DFT results

[DFT-LDA] ordered Sn0.75Ge0.25O2 (space group Immm), Bi_Sn center (site 2 of 2), substitution level 1/6 (remark: doubtful: it includes the strain energy of another functional's geometry): substitution energy = 2.98 eV
[DFT (PBEsol)] Mg2ZrO4 (space group I-42d), N_O center, 6.25% N substitution: total spin magnetic moment of the cell = 1 Bohr magnetons, maximum atom-resolved spin moment = 0.589 Bohr magnetons
[r2SCAN meta-GGA] titanium(10-10) surface (space group P6/mmm), t_film = 5.1 Å: work function Φ = 3.89 eV; vs expt.: Ti (P63/mmc): work function 4.14 eV (contact potential)
[PBE+D3(BJ)] WMoS2Se2 (space group Cm), sheet, 1 layer (remark: doubtful): CBM effective mass = 0.51 m₀
[DFT (PBEsol)] ordered Sn0.5Ge0.5 (space group Pm), P_Ge center (next to 2 Ge and 2 Sn), 6.25% P substitution: unit-cell edge length a = 6.054 Å, lattice parameter b = 4.363 Å, c lattice constant = 8.605 Å, avg. dopant–NN distance (4 neighbors) = 2.556 Å, ΔV/V (per-atom volumes) = -0.309 %
[DFT (PBEsol)] AlSb, neutral Al vacancy in a sheet, 36-atom cell: thickness between the outermost atoms = 6.183 Å, mean outward NN displacement Δr around the defect = -0.185 Å, largest host-atom relaxation distance = 0.273 Å
[DFT (PBEsol)] δ-tungsten mononitride(11-20) surface (space group P-6m2), t_film = 5.7 Å: surface energy γ = 2.04 J/m^2
[DFT (PBEsol)] HfTiSi2 (space group P21/m), (010) surface, 7.4 Å film: work function Φ = 3.83 eV
[r2SCAN meta-GGA] HfWN2 (space group P3): mean density of states in a window of roughly ±0.4 eV centred on EF = 0.132 states/eV per atom
[MACE-MPA-0 (machine-learned potential)] Pb4SnTe4S (space group C2/m): bulk modulus K = 39 GPa
[DFT (PBEsol)] ordered Hf0.25Zr0.75 (space group P-6m2), neutral Zr_Hf center, 36-atom host supercell, Zr-rich regime: formation energy E_f = 0.00 eV
[DFT (PBE)] ordered Ta0.75Nb0.25C (space group Cmmm), neutral V_Ta center (site 1 of 2), 32-atom supercell: mean density of states in a window of roughly ±0.4 eV centred on EF = 0.318 states/eV per atom
[r2SCAN meta-GGA] Fe4Co(100) surface (space group C2/m), t_film = 10.5 Å (remark: doubtful: it includes the strain energy of another functional's geometry): surface energy γ = 3.44 J/m^2
[BLYP] ScTaAl2(100) surface (space group Pmn21), t_film = 7.6 Å: work function Φ = 3.14 eV
[optB88-vdW] α-molybdenum(VI) oxide, 2D sheet, 1-layer-thick film: cleavage energy Ecl = 0.48 J/m^2
[DFT (PBE)] Cu3Au-type PtNi3: mean density of states in a window of roughly ±0.2 eV centred on EF = 1.576 states/eV per atom, degree of spin polarisation around EF = -70.34 %, maximum atom-resolved spin moment = 0.726 Bohr magnetons
[r²SCAN+D4] AuAlAsBr(010) surface (space group Cc), t_film = 13.7 Å: electron affinity χ = 3.41 eV
[PBE+D3(BJ)] AlVTe4 (space group P2/m), 2D sheet, 1-layer-thick film: cleavage energy Ecl = 0.53 J/m^2
[r2SCAN meta-GGA] monoclinic InGaO3 (space group C2/m), (001) surface, 11.8 Å film: surface energy γ = 1.58 J/m^2
[DFT (PBE)] half-Heusler niobium iron antimonide(110) surface, t_film = 10.5 Å (remark: doubtful): ⟨dNN⟩ = 2.486 Å, separation of the film's two opposite outermost atomic planes = 8.792 Å, minimum nearest-neighbour distance = 2.376 Å
[vdW-DF-cx] Pd2PtNi5 (space group P4/mmm): mean density of states in a window of roughly ±0.4 eV centred on EF = 1.521 states/eV per atom, degree of spin polarisation around EF = -53.22 %, maximum atom-resolved spin moment = 0.730 Bohr magnetons
[DFT (PBEsol)] Hf2Mn (space group Fd-3m): mean density of states in a window of roughly ±0.4 eV centred on EF = 0.905 states/eV per atom
[DFT (PBE)] CrNiTe2(11-20) surface (space group P-3m1), t_film = 6.0 Å (remark: doubtful): work function Φ = 4.66 eV
[r2SCAN meta-GGA] Ga2InN3 (space group P3m1), Hg substituting for In, 1 in 4 (remark: doubtful: it includes the strain energy of another functional's geometry): substitution energy = 3.58 eV